orthorhombic Sc₂HfN₂ [No. 71]
functional: HSE06
calculated band gap: 0.00 eV

hexagonal La₂GaAl₂Ge [No. 187], biaxially strained by -0.5% in the (0001) plane
functional: HSE06
remark: without LO-TO splitting
highest zone-center phonon: 360 cm-1